DFT results

## clean W(110), tris(dimethylamino)silane adsorbed on a full inhibitor layer of (dimethylamino)trimethylsilane (bound by SiMe3(NMe2) → SiC5H14N* + ½ H2; 2.0 per nm²), 1.48 nm² cell, gas at 10 Pa
transition-state theory on r2SCAN+rVV10 results
remark: not checked against measurements; with estimated vibrations
log10 of the equilibrium site occupancy (fraction of sites) by the intact molecule at 250 °C, neglecting reactions: -9.2

## a-SiO2 slab with 4.1 surface OH per nm², tricarbonyl(trimethylenemethane)ruthenium adsorbed on a full inhibitor layer of butyltrihydroxysilane (bound by Si(nBu)(OH)3 + H* → SiC4H11O2* + H2O; 2.8 per nm²), 1.45 nm² cell, gas at 10 Pa
transition-state theory on rev-vdW-DF2//r2SCAN+rVV10 results
remark: not checked against measurements; one patch of a glass that a learned potential made; the slab has a lower form; with estimated vibrations
log10 of the equilibrium site occupancy (fraction of sites) by the intact molecule at 250 °C, neglecting reactions: -8.8

## a-HfO2 slab with 6.7 surface OH per nm², tetrakis(tert-butoxo)hafnium adsorbed, 2.39 nm² cell, gas at 10 Pa
transition-state theory on optB88-vdW//r2SCAN+rVV10 results
remark: not checked against measurements; one patch of a glass that a learned potential made
log10 of the equilibrium site occupancy (fraction of sites) by the intact molecule at 250 °C, neglecting reactions: 0.0

## NH2/NH-terminated amorphous Si3N4 (4.3 NH2/nm², 4.3 NH/nm²), tetrakis(dimethylamido)molybdenum adsorbed, 1.16 nm² cell, gas at 10 Pa
transition-state theory on optB88-vdW//r2SCAN+rVV10 results
remark: not checked against measurements; one patch of a glass that a learned potential made; the reference surface relaxed to a lower form; the slab has a lower form
log10 of the equilibrium site occupancy (fraction of sites) by the intact molecule at 250 °C, neglecting reactions: -5.5

## a-Al2O3 slab with 7.2 surface OH per nm², Mo(CO)6 adsorbed on a full inhibitor layer of methanethiol (bound by MeSH + OH* → CH3S* + H2O; 4.5 per nm²), 1.11 nm² cell, gas at 10 Pa
transition-state theory on HSE06-D3(BJ)//r2SCAN+rVV10 results
remark: not checked against measurements; one patch of a glass that a learned potential made; the slab has a lower form; with estimated vibrations
log10 of the equilibrium site occupancy (fraction of sites) by the intact molecule at 250 °C, neglecting reactions: -5.8

## bare Ru(0001), HfCl4 adsorbed on a full inhibitor layer of methanethiol (bound by MeSH → CH3S* + ½ H2; 6.3 per nm²), less one molecule per cell,, 1.57 nm² cell, gas at 10 Pa
transition-state theory on optB88-vdW//r2SCAN+rVV10 results
remark: not checked against measurements; with estimated vibrations
log10 of the equilibrium site occupancy (fraction of sites) by the intact molecule at 250 °C, neglecting reactions: -0.1

## bare Mo(110), MoCl5 adsorbed on a full inhibitor layer of acetylacetone (enol) (bound by Hacac → C5H7O2* + ½ H2; 3.3 per nm²), less one molecule per cell,, 1.54 nm² cell, gas at 10 Pa
transition-state theory on r2SCAN+rVV10 results
remark: not checked against measurements; with estimated vibrations
log10 of the equilibrium site occupancy (fraction of sites) by the intact molecule at 400 °C, neglecting reactions: 0.0